{"formula": "near-interface V_C at SiO₂/4H-SiC(1-100)", "case": "0.2 Å into the 4H-SiC from interface 2, at a site bonded to 1 O + 3 Si", "xc": "HSE", "remark": "one site in one model; one charge is only metastable; the defect moves or rebonds away from this site; includes a wider rearrangement of the stack; this method missed its lab check", "E_vert(-2 → -1) − EV in 4H-SiC [eV]": 2.87, "E(q = -1, geometry of q = -2) − E(q = -1, relaxed geometry) [eV]": 0.75, "offset ΔQ of the potential energy minima in the configuration coordinate diagram, -1/-2 [amu^½ Å]": 1.8}